Calculated properties

Q: What does HSE give for Pb3S2Se (P-3m1) ((0001) biaxial strain, ε = -0.8%)?
A: The calculated bandgap energy is 0.32 eV.

Task: estimate the LDA result for KNbO3 (Amm2) (ε_[100] = +1%, uniaxial).
Answer: ΔE vs. the undeformed cell 1.448 meV/atom and applied uniaxial stress (σ > 0 for tension) 3.717 GPa